formula & case & functional & remark & result \\
\hline
a bilayer of α-In2Se3-type In2Te3 (fourfold side up) on α-In2Se3-type In2Te3 (fourfold side down) in AbBcA CaBbC stacking & sites lettered from the bottom, anions in capitals & rev-vdW-DF2 & not checked against measurements; a layer's own planes slip at some shifts, so it may keep its form only by symmetry; sensitive to the choice of valence shells & perpendicular distance between facing atomic planes of neighbouring layers 3.140 angstrom \\
AA-stacked bilayer 1T-CdCl$_2$ & stacking notation starts at the bottom, capitals mark anions & r2SCAN+rVV10 & - & perpendicular distance between facing atomic planes of neighbouring layers 2.980 angstrom; interlayer shear mode of rigid layers 16.4 1/cm; interlayer breathing mode of rigid layers 31.4 1/cm \\
stack of two MoSSe monolayers with opposing dipoles (S-Mo-Se/Se-Mo-S) in the AbA BcB arrangement & with -2% biaxial strain applied, stacking notation starts at the bottom, capitals mark anions & LDA & not checked against measurements & perpendicular distance between facing atomic planes of neighbouring layers 3.152 angstrom; electrostatic potential difference (vacuum above minus vacuum below) -39.3 mV; interlayer shear mode of rigid layers 19.9 1/cm; interlayer breathing mode of rigid layers 31.0 1/cm; valence band splitting at the K point (top two bands) 49 meV; difference in mean electrostatic potential at the atomic sites (upper layer minus lower) -34.8 mV \\
bilayer of α-In2Se3-type Ga2Te3 (fourfold side down) in AbBcA BcCaB stacking & stacking notation starts at the bottom, capitals mark anions & rev-vdW-DF2 & not checked against measurements; rough, as the gap is nearly or fully closed; a layer's own planes slip at some shifts, so it may keep its form only by symmetry; sensitive to the choice of valence shells & perpendicular distance between facing atomic planes of neighbouring layers 3.182 angstrom \\